DFT results

PBEsol on r²SCAN geometries predicts that Rh diffusion by exchange with a vacancy in cubic ZrN (zirconium nitride) (Fm-3m, #225) (substitutional on the Zr site, paired with V_Zr) (remark: not checked against measurements) has a solute-vacancy binding energy (positive if they attract) of 0.00 eV.

r²SCAN+rVV10 predicts that one H2 molecule in amorphous Zr2Al2O7 (at one cell's bottleneck, in a ring of 2 Al, 3 Zr and 5 O atoms, centred 1.23 Å from the nearest atom of the undisturbed glass, closest contact H to O 1.71 Å) (remark: a learned potential made the glass; bonds of the glass change; for the intact gas, which may also react with the glass; one of the path's saddles is unconfirmed, so the barrier may be too low; a lower path may be missing) has a length of the hop over the barrier of 3.9 Å, a largest net move of an atom of the glass in the hop over the barrier of 0.3 Å, a barrier of that single hop from its shallower side (at coarser settings) of 0.65 eV and a barrier of that single hop from its deeper side (at coarser settings) of 1.05 eV.